[MACE-MPA-0 (machine-learned potential)] AgBi3Te4 in I4/mmm, #139: Hill shear modulus = 13.49 GPa, VRH Young's modulus = 36.24 GPa, C11 = 87.01 GPa, C12 = 18.36 GPa, C13 = 14.20 GPa, C33 = 79.02 GPa
[PET-OMat-S (machine-learned potential)] LaRhPdGa2 in P4/nmm, #129: Hill shear modulus = 26.36 GPa, VRH Young's modulus = 72.66 GPa, C11 = 143.0 GPa, C12 = 76.26 GPa, C13 = 82.57 GPa, C33 = 127.2 GPa
[PET-OMAD-S+D3(BJ) (machine-learned potential)] Al3In2GaSe6 in Cm: Hill shear modulus = 18.32 GPa, VRH Young's modulus = 47.00 GPa, Γ-point frequency of the computational cell's topmost phonon branch = 387.4 1/cm, E_mix (ref. In5GaSe6 and Al5GaSe6, both Cm) = -11.03 meV per atom, isotropic Poisson ratio (VRH) = 0.283
[MACE-MPA-0 (machine-learned potential)] Y2Sc2In2O in I4/mmm: Hill shear modulus = 39.07 GPa, VRH Young's modulus = 97.43 GPa, C11 = 111.7 GPa, C12 = 57.01 GPa, C13 = 33.53 GPa, C33 = 108.8 GPa